SnNi2Se3 (P-3m1) was studied in SevenNet-l3i5 (machine-learned potential), where its shear modulus (Hill average) equals 12.86 GPa, its Young's modulus (Hill average) equals 34.25 GPa, its elastic constant C11 equals 73.17 GPa, its elastic constant C12 equals 35.49 GPa, its elastic constant C13 equals 20.98 GPa and its elastic constant C33 equals 34.63 GPa.